Calculated properties

| Formula | Symmetry | Theory | Remark | ΔE$_{mix}$ vs. I$\bar{4}$ MgGa$_{2}$Te$_{4}$ and I$\bar{4}$ MgAl$_{2}$Te$_{4}$ [meV per atom] |
|---|---|---|---|---|
| MgAlGaTe4 | C2 | DFT-LDA | doubtful: it includes the strain energy of another functional's geometry | 2.414 |